r2SCAN with HSE06 band edges predicts that a Mo_Al center in Ga3AlP4 (space group P-43m, #215) (an ordered alloy) (remark: such peaks were too low in GaN) has an E_em (radiative e⁻ capture, initial charge +1) of 1.08 eV.

r2SCAN with HSE06 band edges predicts that interstitial Pd in cubic La2O3 (space group Ia-3) (remark: a lower state may be missing; such peaks were too low in GaN) has an E_em (radiative e⁻ capture, initial charge +2) of 1.35 eV.

r2SCAN with HSE06 band edges gives a Co_Hf center in hafnia (space group P42/nmc, #137) (remark: such peaks were too low in GaN; this method missed its lab check on levels) an E_em (radiative e⁻ capture, initial charge -1) of 2.90 eV.

r2SCAN+rVV10 with HSE06 band edges gives F on S's site in stibnite Sb2S3 (space group Pnma) (on the 4c site with 3 Sb neighbours at a mean 2.75 Å) (remark: such peaks were too low in GaN; this method missed its lab check on levels) a vertical emission energy for radiative hole capture by the -1 state of 0.55 eV.

r2SCAN+rVV10 with HSE06 band edges gives Pd on Mo's site in 3R-MoS2 (space group R3m) (remark: a lower state may be missing; such peaks were too low in GaN) an E_em (radiative e⁻ capture, initial charge 0) of 0.75 eV.

r2SCAN with HSE06 band edges + a polaron self-interaction correction gives a K_Si center in zircon (ZrSiO4) (remark: a charge may not be stable; such peaks were too low in GaN) an E_em (radiative e⁻ capture, initial charge -2) of 1.94 eV.

r2SCAN with HSE06 band edges gives Ag on Zn's site in MgZnO2 (space group Pmc21) (an ordered alloy) (remark: such peaks were too low in GaN; this method missed its lab check on levels) a vertical emission energy for radiative hole capture by the -1 state of 1.41 eV.

r2SCAN+rVV10 with HSE06 band edges gives an O_Te center in Mg3CdTe4 (space group P-43m, #215) (an ordered alloy) (remark: may be too deep; a charge may not be stable; such peaks were too low in GaN) a vertical emission energy for radiative hole capture by the -1 state of 1.82 eV.

r2SCAN with HSE06 band edges gives an Au_i center in ferroelectric strontium bismuth tantalate (remark: a lower state may be missing; such peaks were too low in GaN) a vertical emission energy for radiative hole capture by the +2 state of 0.78 eV.

r2SCAN with HSE06 band edges + a polaron self-interaction correction predicts that Y on Si's site in Si2CN4 (space group Aea2) (remark: such peaks were too low in GaN; this method missed its lab check on levels) has an E_em (radiative e⁻ capture, initial charge 0) of 3.68 eV.

r2SCAN with HSE06 band edges predicts that Re on Al's site in InAl3As4 (space group P-43m) (an ordered alloy) (remark: such peaks were too low in GaN) has an E_em (radiative e⁻ capture, initial charge +1) of 1.25 eV.

DD-RSH-CAM predicts that Ce on Si's site in beta-Si3N4 (space group P63/m) (remark: not checked against measurements) has a vertical emission energy for radiative hole capture by the -1 state of 1.73 eV and a FWHM at 300 K of the luminescence from hole capture by a centre of charge -1 of 0.92 eV.